compound, system, theory, remark, thermochemical threshold energy at 0 K [eV]
F⁻ + RuOF3⁺ ion-pair channel of gas-phase RuOF4 under electron impact, -, r2SCAN-D4//ωB97X-D3(BJ), not checked against measurements, 10.47
the gas-phase ion-pair formation e⁻ + MoF2Cl4 → MoFCl4⁺ + F⁻ + e⁻, -, PBE0-D3(BJ)//ωB97X-D3(BJ), not checked against measurements, 8.88
H⁻ + Sn(CF3)⁺ ion-pair channel of gas-phase SnH(CF3) under electron impact, -, ωB97M-V//ωB97X-D3(BJ), not checked against measurements, 9.52
gas-phase dissociative ionization e⁻ + iPr-fmd → (CH3)2CHNCH⁺ + NiPr + 2 e⁻, "parent molecule: the neutral radical of the N,N'-diisopropylformamidinato ligand", PBE0-D3(BJ)//ωB97X-D3(BJ), not checked against measurements, 9.81
the gas-phase ion-pair formation e⁻ + MoO2Cl2(py) → MoO2Cl2⁻ + pyridine⁺ + e⁻, py: pyridine, B2GP-PLYP-D3(BJ)//ωB97X-D3(BJ), not checked against measurements, 7.63
Br⁻ + IrO2Br⁺ ion-pair channel of gas-phase IrO2Br2 under electron impact, -, r2SCAN-D4//ωB97X-D3(BJ), not checked against measurements, 7.79
the gas-phase dissociative ionization e⁻ + dmbd → CH3C(CH2)C(CH2)2⁺ + H + 2 e⁻, "parent molecule: 2,3-dimethyl-1,3-butadiene", ωB97M-V//ωB97X-D3(BJ), -, 11.56
the gas-phase dissociative ionization e⁻ + PbMe4 → PbMe3 + CH3⁺ + 2 e⁻, -, ωB97M-V//ωB97X-D3(BJ), not checked against measurements, 12.21